First-principles data

Compound  Case  Theory  Shortest Cu–Cu bond length [Å]  Longest Cu–Cu bond [Å]  Distance from surface Cu to the bonded I atom of the adsorbate [Å]
bare (111)-oriented copper surface  surface Cu atom (bonded to 9 Cu, and to I of the adsorbate; level with the adsorbate-free surface's top heavy atom; one of 3 alike) beside intact adsorbed CF3I, θ = 1.14 nm⁻²  r²SCAN+rVV10  2.48  2.57  2.70